With LDA, we obtain for Ir4LiO8Sc (F-43m, No. 216) a m_e* of 0.96 m₀.

With PBE, we obtain for Bi2FeAlO6 (R3) (+2.4% biaxial strain in the (11-20) plane, other dimensions held) (remark: doubtful) a m_e* of 7.63 m₀.

Calculations on GeSi3O8 (C2/m) (+2% uniaxial strain along [001]) with PBEsol yield a m_e* of 0.42 m₀.

With PBEsol, we obtain for MgO5Zn4 (R3m, No. 160) a m_e* of 0.17 m₀.

With PBE, we obtain for 10H-SZn (-3% biaxial strain parallel to (10-10)) a m_e* of 0.18 m₀. Experiment gives unstrained SZn (phase not stated) an electron mass of 0.27 m_e (300 K, zincblende and wurtzite not distinguished).

Calculations on a sheet of MoO3 (+0.75% biaxial strain in its plane) with PBEsol yield a m_e* of 0.63 m₀.

With PBEsol, we obtain for GeSi (P3m1, No. 156) (+1% biaxial strain parallel to (10-10)) (remark: doubtful: the gap is so narrow that the bands may be inverted) a m_e* of 0.28 m₀.

Calculations on BaLa2O6Zr (P2_1/c, No. 14) (-3% uniaxial deformation along [010]) with PBEsol yield a m_e* of 0.65 m₀.

With PBE+D3(BJ), we obtain for SSe7W4 (P3m1, No. 156) (-2% uniaxial deformation along [11-20]) (remark: doubtful) a m_e* of 0.48 m₀.

Calculations on SnGeSi2O8 (Imm2) (+2% biaxial strain in the (010) plane, other dimensions held) with LDA yield a m_e* of 0.28 m₀.

With r²SCAN, we obtain for MgPbSeTe (R3m, No. 160) (remark: doubtful) a m_e* of 0.23 m₀.

Calculations on BaCaMgO8Sn2Sr (P3m1, No. 156) with r²SCAN yield a m_e* of 0.39 m₀.

With LDA, we obtain for O8Si3Sn (C2/m, No. 12) (shear strain of +4.5% between the [100] and [010] directions) a m_e* of 0.35 m₀.

With rVV10, we obtain for HfPtS4 (P2/m, No. 10) a m_e* of 0.43 m₀.

With r2SCAN+rVV10, we obtain for Cd3Ga2SnO8 (Cm) (+1.2% biaxial strain in the (001) plane) a m_e* of 0.20 m₀.

Calculations on GaN2Y (P-4m2, No. 115) (-0.75% uniaxial deformation along [001]) with PBE yield a m_e* of 0.21 m₀.

With r2SCAN+D3(BJ), we obtain for Mg3P2 (P-3m1, No. 164) a m_e* of 0.34 m₀.

With PBE, we obtain for AlGa3O6 (R3, No. 146) a m_e* of 0.28 m₀.

Calculations on FeGa3 (P42/mnm) (+2% biaxial strain in the (001) plane) with r²SCAN (remark: doubtful) yield a m_e* of 1.11 m₀.

With PBE, we obtain for CLi2O3 (P6_3/mmc, No. 194) a m_e* of 0.87 m₀.

With PBEsol, we obtain for CdGeMgO6Si (R3, No. 146) ((0001)-plane biaxial strain: +3%, cell clamped out of plane) a m_e* of 0.27 m₀.

With PBEsol, we obtain for PbSSeZn (P3m1, No. 156) a m_e* of 0.75 m₀.

With r2SCAN+D3(BJ), we obtain for AsIn3P2 (Imm2, No. 44) a m_e* of 0.05 m₀.

With MS2, we obtain for AlBiO6Sc2 (R3, No. 146) a m_e* of 0.87 m₀.